DFT results

At the HSE06 on r2SCAN+rVV10 geometries level, an unsupported ultrathin film of alpha-phase Al<sub>2</sub>O<sub>3</sub> (corundum, R-3c) consisting of 3 cation layers parallel to (01-12) (indexed on a 4.8 × 4.8 × 13.0 Å cell, bare) (remark: not checked against measurements) shows a surface energy (mean of both faces) of 2.11 J/m2, an energy relative to the bulk α (corundum, R-3c) phase of 1064.9 meV per cation and a magnitude of the difference between its faces' vacuum levels of 1.92 eV.
At the scalar-relativistic r2SCAN level, an isolated system of one neutral fluorine atom and one neutral vanadium atom (lowest electronic state found) shows an energy of the next electron configuration found above the lowest (0.7 Å apart) of 0.59 eV, an energy of the next electron configuration found above the lowest (0.8 Å apart) of 0.32 eV, an energy of the next electron configuration found above the lowest (0.9 Å apart) of 0.09 eV, an energy of the next electron configuration found above the lowest (1 Å apart) of 0.31 eV, an energy of the next electron configuration found above the lowest (1.1 Å apart) of 0.33 eV and an energy of the next electron configuration found above the lowest (1.2 Å apart) of 0.12 eV.
At the r2SCAN meta-GGA level, a Ga dangling bond (backed by three N) with added OH near the interface of SiO2 on the polar faces of GaN (0.7 Å into the GaN from interface 1, the Ga face, (0001), of GaN against SiO2) (remark: one site in one model; a metastable level in HSE06; a lower structure may be missing; the defect moves or rebonds away from this site; the same calculation in HSE06 missed its lab check) shows a transition level above valence band of GaN (+2/+1) of 1.88 eV.
According to PBE0-D3(BJ), the gas-phase reaction BaCp2 → BaCp + Cp (remark: not checked against measurements) has a bond dissociation enthalpy at 298 K of 365.5 kJ/mol and a reaction entropy at 298 K and 1 bar of 161 J/(mol K).
According to r2SCAN meta-GGA, (O<sub>2</sub>)_i in amorphous In–Ga–Zn–O (In:Ga:Zn = 1:3:6) (at a site beside a void where it rests at charge 0 as a triplet O2 molecule, with O bonded to Zn at 2.43 Å, and O bonded to no metal) (remark: a learned potential made the glass; not checked against measurements, and a related check on crystals missed; one site in one model) has a transition level below conduction band (0/-2) of 0.34 eV, a transition level below conduction band (0/-1) of 0.64 eV and a transition level below conduction band (-1/-2) of 0.04 eV.
At the rev-vdW-DF2 level, the reaction of gaseous MoF<sub>6</sub> with 7/4 Si<sub>2</sub>H<sub>6</sub>(g) to give solid MoSi<sub>2</sub>, 3/2 SiF<sub>4</sub>(g) and 21/4 H<sub>2</sub>(g) (remark: this method missed its lab check, putting depositions too far uphill) shows an electronic reaction energy of -8.30 eV, a reaction free energy with each gas at 1 bar (200 °C) of -10.28 eV, a reaction free energy with each gas at 1 bar (300 °C) of -10.65 eV and a reaction free energy with each gas at 1 bar (400 °C) of -11.03 eV.
At the ωB97X-D3(BJ) level, gaseous Pt(MeCp)Me2⁻ (singlet, anion of: dimethyl(methylcyclopentadienyl)platinum) shows a shortest Pt-C distance (center to ligand) of 2.043 Å, a longest Pt-C distance (center to ligand) of 2.845 Å, a C-Pt-C angle of 84 degrees and a C-Pt-MeCp angle of 136 degrees.
According to r2SCAN meta-GGA, a Ga atom (neighbours O at 1.84, 1.85, 1.86 and 1.87 Å; nearest metal Zn at 2.96 Å; 4.48 Å from the defect) at an O vacancy holding two H (charge +1; as one H on metal and a hydroxyl; the missing O was bonded to 2 In and 1 Ga; nearest metals Ga at 1.9 Å, In at 2.4 Å, In at 2.5 Å, Zn at 3.2 Å and Zn at 3.7 Å) in amorphous phase of In-Ga-Zn-O with 5:1:6 cation stoichiometry (remark: not checked against measurements; a learned potential made the glass; this method's Ga and In couplings were 30 to 70% too small in two measured radicals; the isotropic part lacks core polarization; this form is never the stable one in HSE06) has an isotropic ⁶⁹Ga hyperfine coupling of 79.0 MHz, a principal ⁶⁹Ga hyperfine value (smallest in size) of 75.5 MHz, a principal ⁶⁹Ga hyperfine value (middle in size) of 75.9 MHz and a principal ⁶⁹Ga hyperfine value (largest in size) of 85.6 MHz.
According to ωB97M-V//ωB97X-D3(BJ), gaseous AlMe(OCH2CF3) (name: methyl(2,2,2-trifluoroethoxo)aluminium) (remark: not checked against measurements) has an adiabatic electron affinity of 1.53 eV.
According to HSE06 ΔSCF on r2SCAN+rVV10 geometries, a C atom (in C3H7Cl2Si; bonded to 3 H and C) of the adsorbed product of the step Si-H* + Si(nPr)Cl3 → Si-Si(nPr)Cl2* + HCl on H-covered Si(100)-p(2×1) with all dimers doubly occupied (one H per dimer Si) (coverage 0.85 per nm²) (remark: not checked against measurements; the product may have lower forms) has a core-level C 1s binding-energy shift (relative to C bonded to 3 H and C in gaseous Si(nPr)Cl3) of -1.46 eV.
According to RPBE//rev-vdW-DF2, the reaction Ti(CH3NCH2)* → Ti* + CH3NCH2* on Si-terminated C49-TiSi2(021) (axes a < c < b) (remark: the surface itself rearranges) has an activation barrier from the adsorbed reactant of 1.58 eV.
According to r2SCAN-D4//ωB97X-D3(BJ), the gas-phase dissociative electron attachment e⁻ + Zr(OiPr)4 → Zr(OiPr)3⁻ + OiPr (remark: not checked against measurements) has a thermochemical threshold energy at 0 K of 4.52 eV.